Simulation summary

cleavage of the Al–N(CH3)2 bond in Al(N(CH3)2)(acac)* to form Al(acac)* and N(CH3)2* on Al/Ni-terminated NiAl(110), acac: acetylacetonate by rev-vdW-DF2 → Al–N distance in the transition state, breaking bond 4.06 Å, modulus of the imaginary harmonic frequency of the transition structure on a rigid slab 14 cm^-1, net Bader charge on the adsorbate in the activated complex 0.27 e, ΔZPE‡ (forward) -0.05 eV